DFT results

formula & space group & case & method & substitution energy E$_{sub}$ [eV] \\
\hline
ScTaAl4 & F-43m & La substituting for Sc, 1 in 4 & MACE-MPA-0 (machine-learned potential) & 1.00 \\